| crystal | space group | method | remark | bulk modulus [GPa] |
|---|---|---|---|---|
| SrPtAs2 | P2/m | PET-OMAD-S (machine-learned potential) | - | 62 |
| NbMo4Si | Amm2 | PET-OMat-S (machine-learned potential) | - | 217 |
| TaNi5 | P-62m | HSE06 | - | 231 |
| In2Al2AsBi3 | R3m | PET-MAD-S 1.6 (machine-learned potential) | - | 44 |
| CdZn3S2Te2 | Pm | PBEsol | - | 57 |
| Hf2TaSn | Cmcm | PBEsol | - | 141 |
| HgZn3STe3 | P3m1 | Stillinger-Weber (force field) | - | 64 |
| Zn3Al | R-3m | PBEsol | - | 84 |
| stannite-type Cu2CdGeTe4 | - | PET-OMAD-S (machine-learned potential) | - | 51 |
| CdMnSe2 | Pmm2 | PBEsol | not the ground state | 55 |
| ScRh3B2 | P6/mmm | PET-OMAD-S (machine-learned potential) | - | 224 |
| MgCdZn2Se3S | Cm | MACE-MPA-0+D3(BJ) (machine-learned potential) | - | 57 |
| MgRhPdGa | F-43m | HSE12s | - | 155 |
| Ta2Fe2MoNi | C2/m | EAM (force field) | - | 202 |
| K3RbI4 | Cmmm | PBEsol | - | 12 |
| Na2MgSnBr6 | R3 | PBEsol | - | 25 |
| YPdRhGe2 | I-4m2 | PET-OMat-S (machine-learned potential) | - | 120 |
| In2GaAl2Sb5 | I-4m2 | PBEsol | - | 49 |
| TaIr2Cu | I4/mmm | PBEsol | - | 291 |
| MnNi4Ga3 | R-3m | PET-OMat-S (machine-learned potential) | - | 150 |
| HfPtPdAu | I-4m2 | HSE06 | - | 201 |
| Mg2GeSiN4 | I-4 | PBEsol | - | 167 |
| LaCuSe2 | C2/m | PBEsol | - | 56 |
| TiPdSi | F-43m | r2SCAN | - | 158 |
| BaSrMg4Cu4 | Cmmm | PBEsol | - | 44 |
| FeCo2In4 | I4/mmm | r2SCAN | doubtful | 78 |
| SrRhAs | P6_3/mmc | HSE12s | - | 81 |
| In4GaPSb4 | R3m | SevenNet-l3i5 (machine-learned potential) | - | 39 |
| Cs2NaTa3O9 | P-3m1 | PBEsol | - | 196 |
| ScPdCuSn | F-43m | LDA | - | 142 |
| Ag2ZnSiSe4 | I-4 | PET-MAD-S 1.6 (machine-learned potential) | - | 54 |
| BaCdPt2Al | I-4m2 | PBEsol | doubtful: it relaxed to a cell whose proportions differ from the given one's by over 8% | 90 |